{"compound": "CrMn6Ge6", "space_group": "P6/mmm", "method": "DFT-r2SCAN", "absorptive part ε2 of the interband dielectric function averaged from 800 to 2500 nm": 32}
{"compound": "LaY₃Al₄", "space_group": "#123", "method": "DFT-r2SCAN", "absorptive part ε2 of the interband dielectric function averaged from 800 to 2500 nm": 24}
{"compound": "ZrSnSb", "space_group": "P4/nmm", "method": "DFT-r2SCAN", "absorptive part ε2 of the interband dielectric function averaged from 800 to 2500 nm": 16}
{"compound": "YRhAg", "space_group": "P63/mmc", "method": "DFT-r2SCAN", "absorptive part ε2 of the interband dielectric function averaged from 800 to 2500 nm": 24}